First-principles data

[transition-state theory on r2SCAN+rVV10 (no better than guessing on published processes)] clean Cu(111) compared with amorphous SiO2 with an OH density of 4.1 nm⁻², initial uptake of tetrakis(dimethylamido)zirconium after the inhibitor acetylacetone (enol) (100 Pa; a full layer wherever it stays), P_prec = 10 Pa (remark: this method missed its lab check on sticking probabilities; first steps on ideal surfaces, not a film's selectivity; one patch of a glass that a learned potential made; the limits are for a further step that takes 1 s or no time; the slab has a lower form; this approach missed its lab check on selectivity; uptake on Cu(111) may be too high; uptake on SiO2 may be too high): lower limit of log10 of the uptake rate on Cu(111) over that on SiO2 (150 °C) = -15.7, lower limit of log10 of the uptake rate on Cu(111) over that on SiO2 (250 °C) = -16.8, lower limit of log10 of the uptake rate on Cu(111) over that on SiO2 (350 °C) = -17.5, upper limit of log10 of the uptake rate on Cu(111) over that on SiO2 (150 °C) = -2.7, upper limit of log10 of the uptake rate on Cu(111) over that on SiO2 (250 °C) = -3.7, upper limit of log10 of the uptake rate on Cu(111) over that on SiO2 (350 °C) = -4.4